Within r2SCAN, tetragonal PdRuSrAs₂ (I-4m2) is found to have a strontium electric field gradient (Vzz) of -1.84 ×10²¹ V/m², a Sr quadrupolar asymmetry parameter ηQ of 0.00, an absolute value of eQV_zz/h at the strontium nucleus of 13.6 MHz, a highest ν_NQR(Sr) of 2.27 MHz, a ruthenium electric field gradient (Vzz) of -1.99 ×10²¹ V/m² and a Ru quadrupolar asymmetry parameter ηQ of 0.00.

Within r2SCAN, orthorhombic TiZr₂ (Pnma) is found to have an electronic density of states at the Fermi level N(EF) of 0.96 per eV per atom.

orthorhombic HfAg₂Fr₂Se₄ (C222) was studied in r²SCAN+rVV10, where its electron density-of-states effective mass equals 0.30 m_e, its effective density of states for electrons at T = 300 K equals 4.1e+18 cm^-3, its energy distance from the lowest conduction band to the next equals 0.76 eV, its effective hole mass equals 0.93 m_e, its hole density-of-states effective mass equals 2.3 m_e and its NV (300 K) equals 8.9e+19 cm^-3.

monoclinic CoP₂ (P2₁/c) was studied in r2SCAN, where its hole eff. mass (8° from bc-plane normal) equals 0.29 m_e, its b-axis hole mass mh,b equals 1.2 m_e and its hole effective mass mh* at 8° from [001] equals 1.5 m_e.

rhombohedral CuK₃Te₂ (R-3c) was studied in r²SCAN+rVV10, where its absolute value of eQV_zz/h at the copper nucleus equals 46.5 MHz, its highest ν_NQR(Cu) equals 23.2 MHz, its tellurium electric field gradient (Vzz) equals 14.2 ×10²¹ V/m² and its Te quadrupolar asymmetry parameter ηQ equals 0.00.

Within r2SCAN, La3Cu2Sn3 (Cmcm) is found to have a lanthanum 5d density of states at the Fermi energy per eV per lanthanum atom of 0.75, a lanthanum 4f density of states at the Fermi energy per eV per lanthanum atom of 0.066, a copper 3d density of states at the Fermi energy per eV per copper atom of 0.095, a tin 5s density of states at the Fermi energy per eV per tin atom of 0.021 and a tin 5p density of states at the Fermi energy per eV per tin atom of 0.28.

Within r²SCAN shifted to the HSE06 gap, BaPb(CO3)2 (C2/c) is found to have a photon energy at which the direct absorption coefficient reaches 1 μm⁻¹ of 6.00 eV, a theoretical absorption edge offset above Eg of 0.10 eV, a photon energy at which the direct absorption coefficient reaches 10 μm⁻¹ of 6.19 eV, an α_dir(589 nm) of 0.00 per μm and a maximum theoretical PV efficiency for a 0.5-micrometer-thick absorber (direct absorption only) of 0.0 %.

Within r2SCAN, tetragonal AgRh₂Mg₃ (P4/mmm) is found to have a shear modulus G of 53.8 GPa, an elastic modulus (E) of 137 GPa, a Poisson's ratio of 0.28, a mass density of 6.81 g/cm3, an incompressibility K of 103 GPa and an A^U of 0.36.

AgIn3 (P4/mmm) was studied in r2SCAN, where its ε″ (interband, 3 eV) equals 4.3 and its ε″ (interband, 5 eV) equals 1.5.

Within r²SCAN shifted to the HSE06 gap, Gd2TiMoO8 (I-4) is found to have a n(E ⊥ c) at 589 nm of 2.27 and a refractive index nc at 589 nm of 2.17.

orthorhombic PtSc₂Si₃ (Fmmm) was studied in r2SCAN, where its n(Sc 3d) per atom summed over filled states equals 1.9, its Sc 3d-band center vs. EF (occupied states) equals -2.33 eV, its n(Pt 5d) per atom summed over filled states equals 9.0, its Pt 5d-band center vs. EF (occupied states) equals -4.49 eV, its n(Si 3p) per atom summed over filled states equals 3.1 and its Si 3p-band center vs. EF (occupied states) equals -4.11 eV.

Within HSE06, orthorhombic Au₂Na₄SbAs (Amm2) is found to have a theoretical band gap of 0.75 eV.

Within r²SCAN+U, trigonal NpCm₂O₆ (P-3m1) (remark: One compound that might be among its lowest competing phases, Np4Cm6O19 (structure by analogy, space group Cm, with 29 atoms in its primitive cell), went uncalculated, so the energy above the hull may be too low) is found to have a convex hull distance ΔE_hull of 0.0 meV/atom.

Within r2SCAN, tetragonal AuMn (P4/mmm) is found to have a lightness (L*) of 74, a color coordinate a* of 1, a CIE 1976 b* coordinate of 4 and a CIELAB chroma of 4.

orthorhombic SnMgF₄ (Cmc2₁) was studied in r2SCAN, where its n(Sn 5s) per atom summed over filled states equals 1.8, its tin 5s band centre (filled states only, valence band top at zero) equals -2.65 eV, its n(Sn 5p) per atom summed over filled states equals 0.8, its tin 5p band centre (filled states only, valence band top at zero) equals -3.22 eV, its n(F 2p) per atom summed over filled states equals 5.7 and its fluorine 2p band centre (filled states only, valence band top at zero) equals -3.54 eV.

Hf4ZrZn5 (P4/mmm) was studied in r2SCAN, where its ε1 at 633 nm equals 6.1 and its dielectric loss factor ε″ at 633 nm wavelength equals 27.

Within r2SCAN, triclinic Ag₂Rb₃HP₄O₁₄ (P-1) is found to have a closest H–O contact distance of 1.20 Å, a closest P–O contact distance of 1.50 Å, a closest Ag–O contact distance of 2.13 Å and a closest Rb–O contact distance of 2.88 Å.

Within r2SCAN, orthorhombic AlAgP₂S₆ (Fdd2) is found to have a phosphorus electric field gradient (Vzz) of -0.80 ×10²¹ V/m² and a P quadrupolar asymmetry parameter ηQ of 0.60.

Within r²SCAN+U shifted to the HSE06 gap, BaMnF6 (R-3m) is found to have a photon energy at which the direct absorption coefficient reaches 1 μm⁻¹ of 5.62 eV, a theoretical absorption edge offset above Eg of 0.33 eV, a photon energy at which the direct absorption coefficient reaches 10 μm⁻¹ of 6.29 eV, an α_dir(589 nm) of 0.00 per μm and a maximum theoretical PV efficiency for a 0.5-micrometer-thick absorber (direct absorption only) of 0.0 %.

Within r2SCAN, trigonal Al₂Pt₂PdLa (P-3m1) (remark: metallic, and in good metals electrons carry most of the heat) is found to have a B/G of 3.00, a longitudinal wave velocity of 4.20 km/s, a shear sound velocity of 2.02 km/s, an average acoustic velocity of 2.27 km/s, a Debye temperature (ΘD) of 254 K and a κph,min of 0.65 W/mK.

monoclinic BaAt₂·2H₂O (C2/c) was studied in HSE06, where its theoretical band gap equals 3.53 eV.

C8H14CuN4O6 (P21) was studied in r²SCAN+rVV10, where its avg. Bader charge (Cu) equals 1.17 e, its avg. Bader charge (C) equals 0.89 e, its avg. Bader charge (O) equals -1.26 e, its avg. Bader charge (N) equals -1.24 e and its avg. Bader charge (H) equals 0.30 e.

Within r2SCAN, UMo6S8 (R-3) is found to have a total magnetic moment per atom of 0.15 Bohr magnetons per atom.

tetragonal ordered Zr₀.₅Ti₀.₅Al (P4/mmm) was studied in r2SCAN, where its absolute value of eQV_zz/h at the titanium nucleus equals 10.8 MHz, its highest ν_NQR(Ti) equals 2.26 MHz, its aluminum electric field gradient (Vzz) equals -2.75 ×10²¹ V/m², its Al quadrupolar asymmetry parameter ηQ equals 0.19, its absolute value of eQV_zz/h at the aluminum nucleus equals 9.76 MHz and its highest ν_NQR(Al) equals 2.91 MHz.

Sr2PdZn7 (P-4m2) was studied in r2SCAN, where its lightness (L*) equals 89, its color coordinate a* equals -1, its CIE 1976 b* coordinate equals 10 and its CIELAB chroma equals 10.

hexagonal Bi₂RhHo₆ (P-62m) was studied in r²SCAN+rVV10 (remark: 4f levels left out), where its theoretical band gap equals 0.00 eV.

orthorhombic Cr₃CsO₈ (Pnma) was studied in r²SCAN+U, where its mean Cs Bader volume equals 35.5 Å³, its mean Cr Bader volume equals 7.3 Å³ and its mean O Bader volume equals 16.0 Å³.

Within r2SCAN, orthorhombic Al₃Ag₄Sr₂ (Fmmm) is found to have a n(Ag 4d) per atom summed over filled states of 9.8, an Ag 4d-band center vs. EF (occupied states) of -5.12 eV, a n(Al 3p) per atom summed over filled states of 2.6 and an Al 3p-band center vs. EF (occupied states) of -2.95 eV.

Within r2SCAN, MoRu3 (Pmm2) is found to have a reflectance trough wavelength of 610 nm and a R_min at the reflectivity dip of 66 %.

orthorhombic Ag₃NaF₆ (Amm2) was studied in r2SCAN, where its largest spin magnetic moment in an atom-centered sphere equals 0.45 Bohr magnetons.

tetragonal Ru₅CrTa₂B₂ (P4/mbm) was studied in r2SCAN, where its mean Ta Bader volume equals 12.8 Å³, its mean Cr Bader volume equals 9.9 Å³, its mean Ru Bader volume equals 15.4 Å³ and its mean B Bader volume equals 7.1 Å³.

Within r2SCAN, the 193Ir Mössbauer spectrum of tetragonal IrRhSc₂ (P4/mmm) is found to have an Ir isomer shift relative to Ir metal of 1.28 mm/s.